Computed values

We ran PBE0-D3(BJ)//ωB97X-D3(BJ) on the gas-phase dissociative ionization e⁻ + GeCl3(Me-amd) → GeCl3 + Me-amd⁺ (rearranged) + 2 e⁻ (Me-amd: N,N'-dimethylacetamidinato) (remark: not checked against measurements) and found that its thermochemical threshold Eth(0 K) is 11.41 eV.
We ran CCSD(T)//ωB97X-D3(BJ) on the gas-phase dissociative electron attachment e⁻ + 4-ClC6H4NH2 → C6H6N⁻ (SMILES Nc1cc[c]cc1) + Cl (parent molecule: 4-chloroaniline) (remark: not checked against measurements) and found that its thermochemical threshold Eth(0 K) is 3.10 eV.
When the gas-phase dissociative electron attachment e⁻ + SiF4(thf) → SiF3(thf)⁻ (as loosely held pieces) + F (thf: tetrahydrofuran) is calculated with PBE0-D3(BJ)//ωB97X-D3(BJ) (remark: not checked against measurements), the thermochemical threshold Eth(0 K) is 4.32 eV.
When the gas-phase dissociative electron attachment e⁻ + Co(MeCp)(CO)2 → Co(MeCp)(CO)⁻ + CO is calculated with r2SCAN-D4//ωB97X-D3(BJ) (remark: not checked against measurements; the double hybrid and the other functionals disagree), the thermochemical threshold Eth(0 K) is 0.99 eV.
We ran r2SCAN-D4//ωB97X-D3(BJ) on the electron-induced ion-pair dissociation of gaseous Ir(CO)(PH₃) into CO⁺ and Ir(PH₃)⁻ (remark: not checked against measurements; a ground state's spin is unsure) and found that its thermochemical threshold Eth(0 K) is 15.74 eV.
We ran ωB97M-V//ωB97X-D3(BJ) on dissociative electron attachment to gas-phase AlH(CF₃) yielding Al(CF₃)⁻ + H (remark: not checked against measurements) and found that its thermochemical threshold Eth(0 K) is 1.20 eV.
We ran r2SCAN-D4//ωB97X-D3(BJ) on the gas-phase dissociative ionization e⁻ + BMe2Cl → BMeCl⁺ + CH3 + 2 e⁻ (remark: not checked against measurements) and found that its thermochemical threshold Eth(0 K) is 10.92 eV.
We ran PBE0-D3(BJ)//ωB97X-D3(BJ) on the gas-phase dissociative electron attachment e⁻ + TeH(OMe) → Te(OMe)⁻ + H (remark: not checked against measurements) and found that its thermochemical threshold Eth(0 K) is 0.71 eV.
When the gas-phase ion-pair formation e⁻ + SnH2(OH2) → SnH(OH2)⁺ + H⁻ + e⁻ is calculated with PBE0-D3(BJ)//ωB97X-D3(BJ) (remark: not checked against measurements), the thermochemical threshold Eth(0 K) is 8.33 eV.
When the gas-phase dissociative ionization e⁻ + GaMe(Me-amd) → Ga(Me-amd)⁺ + CH3 + 2 e⁻ (Me-amd: N,N'-dimethylacetamidinato) is calculated with PBE0-D3(BJ)//ωB97X-D3(BJ) (remark: not checked against measurements), the thermochemical threshold Eth(0 K) is 8.52 eV.
We ran r2SCAN-D4//ωB97X-D3(BJ) on the dissociative attachment process e + GaH₃ → H⁻ + GaH₂ in the gas phase (remark: not checked against measurements) and found that its thermochemical threshold Eth(0 K) is 2.63 eV.
We ran ωB97M-V//ωB97X-D3(BJ) on the gas-phase dissociative electron attachment e⁻ + PMe3 → PMe2 + CH3⁻ (remark: not checked against measurements) and found that its thermochemical threshold Eth(0 K) is 3.10 eV.